Simulation summary

[DFT-PBEsol] monoclinic ordered Ga0.75Al0.25N (Pm), [010] axis strained by +2.4%, remaining dimensions unchanged: hole mass (harmonic mean over directions) = 0.591 m_e, energy relative to the unstrained cell = 6.687 meV/atom, uniaxial stress, positive in tension = 8.052 GPa
[DFT (LDA)] Ga4Al2P3As3 (P3m1), -0.5% uniaxial strain along [11-20]: hole mass (harmonic mean over directions) = 0.207 m_e
[DFT (LDA)] MgCdTe2 (P3m1), +1.5% shear strain between [1-100] and [0001]: hole mass (harmonic mean over directions) = 0.262 m_e, energy relative to the unstrained cell = 0.247 meV/atom, shear stress = 0.170 GPa
[mBJ] orthorhombic Ti2SrPbO6 (Amm2), using the BaSrTi2O6 cell parameters (remark: doubtful): hole mass (harmonic mean over directions) = 1.087 m_e
[DFT-PBEsol] orthorhombic MnCd3Te4 (Pmm2), (001) in-plane biaxial strain of +4.5%, no out-of-plane cell relaxation: hole mass (harmonic mean over directions) = 0.227 m_e, largest spin moment on one atom = 4.243 μB, energy relative to the unstrained cell = 33.44 meV/atom, mean in-plane stress, positive in tension = 3.295 GPa
[DFT-r2SCAN] Cs2LiSbI6 (Fm-3m), -0.75% biaxial strain in the (001) plane (remark: doubtful): hole mass (harmonic mean over directions) = 0.937 m_e
[DFT-r2SCAN] tetragonal SnTiBa2O6 (P4/mmm), biaxially strained by +1% in the (110) plane (remark: doubtful): hole mass (harmonic mean over directions) = 1.198 m_e
[DFT-PBE] alpha-GaPO4 (P3_121) (remark: doubtful): hole mass (harmonic mean over directions) = 6.712 m_e
[PBEsol+D3(BJ)] CaH2O2, 2D form: hole mass (harmonic mean over directions) = 1.206 m_e
[DFT-PBE] tetragonal AlLiSi2N4 (I-4) (remark: doubtful): hole mass (harmonic mean over directions) = 2.391 m_e
[vdW-DF-C09] orthorhombic ordered Mg0.5Zn0.5O (Ima2), uniaxial [010] strain of +0.75%: hole mass (harmonic mean over directions) = 0.769 m_e, energy relative to the unstrained cell = 0.171 meV/atom, uniaxial stress, positive in tension = 0.649 GPa
[DFT-PBE] CdMnS2 (Cm), +2.4% uniaxial strain along [100], other dimensions held (remark: doubtful): hole mass (harmonic mean over directions) = 0.865 m_e
[DFT (LDA)] BaCaTi2O6 (Amm2): hole mass (harmonic mean over directions) = 1.283 m_e
[DFT-PBE] Ga3InO6 (Cm) (remark: doubtful): hole mass (harmonic mean over directions) = 0.637 m_e
[MS2] In2GaAlN4 (P3m1), -1% biaxial strain in the (0001) plane: hole mass (harmonic mean over directions) = 0.279 m_e
[DFT-PBE] La2NiSiO6 (P-1) (remark: doubtful): hole mass (harmonic mean over directions) = 3.499 m_e